Calculated properties

LAK on r²SCAN geometries predicts that an O atom (bonded to 2 In and 1 Ga at 1.88 to 2.13 Å) in In-Ga-Zn oxide (amorphous, 2:1:3 metal atomic ratio) (defect-free, quenched sample 2) (remark: such values missed their lab check; a learned potential made the glass) has an oxygen-17 quadrupolar coupling C_Q of 3.34 MHz.

ωB97M-V/SMD//B3LYP-D4 with no outer waters gives [TiO(H₃SiO₄)(OH)₂]⁻(aq) (tetrahedral, singlet, ligand bound by 1 O, protonated at O ×3; ligand, in any protonation state: silicate) a Wiberg bond index between Ti and the ligand O atom of 0.69, a Ti–oxo Wiberg bond index of 1.66, a lowest Ti–OH Wiberg bond index of 0.79 and a maximum Ti–OH Wiberg bond index of 0.82.

LAK + defect scattering theory predicts that the point defect Oᵢ in Al1 Sc1 (#221) (remark: not checked against measurements) has a residual resistivity increase per at.% of defects, dilute limit of 9.47 μΩ cm per at.%.

r²SCAN+rVV10 predicts that the reaction As (adatom) + Ge (top layer) → As (top layer) + Ge (adatom) (incorporation of an adatom) on otherwise bare Si(001)-2×1 surface with a full top layer of Ge atoms (2.36 nm² cell) (remark: not checked against measurements) has an incorporation energy ΔE (exothermic negative) of -0.53 eV.

DD-PBE0 on HSE06 geometries predicts that Ta on Si's site in diamond cubic Si (Fd-3m) (charge -1, spin 1, about Td symmetry, nucleus: Ta with 4 Si at 2.49 Å, part of the defect and with the most spin) (remark: transition-metal guests' couplings missed their lab check; the orbital term is left out, and may be large; the isotropic part lacks core polarization) has an A_dip(¹⁸¹Ta) (A∥ = A_iso + 2A_dip) of 0.00 MHz.

ωB97X-D3(BJ) gives gaseous Mn(CO)4⁺ (quintet, cation of: tetracarbonylmanganese) (remark: a ground state's spin is unsure) an E_ZPE of 0.791 eV.

transition-state theory on optB88-vdW//r²SCAN+rVV10 gives the reaction Mo(cht)(CO)3 → Mo(cht)(CO)2* + CO* (Mo(cht)(CO)3 = tricarbonyl(cycloheptatriene)molybdenum) at a full inhibitor layer of butylphosphonic acid (bound by BuPO3H2 → PC4H10O3* + ½ H2; 5.6 per nm²), less one molecule per cell, on pristine TiN(100) (1.78 nm² cell, gas at 10 Pa) (remark: not checked against measurements; a surface atom is drawn up, over an unknown barrier; from a constrained structure, not a true saddle; its electronic state is in doubt; the final products' energy is unknown; with estimated vibrations) a log10 of the site-normalized net reaction rate in s⁻¹ at 150 °C, with competing channels neglected of -95.9, a log10 of the site-normalized net reaction rate in s⁻¹ at 250 °C, with competing channels neglected of -78.2 and a log10 of the site-normalized net reaction rate in s⁻¹ at 350 °C, with competing channels neglected of -66.1.

r²SCAN+rVV10 gives a vacuum-separated ZrO₂ (001) slab containing 6 cation layers and constructed from the monoclinic structure (space group P21/c) (2×1 cell, bare) (remark: not checked against measurements) a tensile surface stress along the 10.26 Å in-plane lattice vector (compression negative) of 0.05 N/m, a surface stress in the in-plane direction orthogonal to the 10.26 Å edge of the surface cell (positive values tensile) of 3.32 N/m and a magnitude of the shear component of the surface stress along the 10.26 Å axis of 0.16 N/m.